compound & space group & case & functional & result \\
\hline
orthorhombic Ge₂Si₂TiV & F222, #22 & +0.8% [100] uniaxial strain & PET-OMAD-S (machine-learned potential) & strain energy E_s 0.750 meV per atom; axial stress under uniaxial loading (tensile positive) 2.083 GPa \\
orthorhombic PdSSe & Pca2₁, #29 & (010) plane strained biaxially by +3% & rev-vdW-DF2 & mean in-plane normal stress in the tension-positive convention 2.210 GPa \\